DFT results

## As replacing Ga near the interface between an Al2O3 overlayer and In0.5Ga0.5As(110), at 0.9 Å into In0.5Ga0.5As off interface 2, the In0.5Ga0.5As (110) lower face bordering Al2O3, with bonds to 3 As and 1 O
r2SCAN meta-GGA results
remark: one site in one model; shallow levels aren't counted
defect charge q stable over the whole In0.5Ga0.5As bandgap: 0.00 e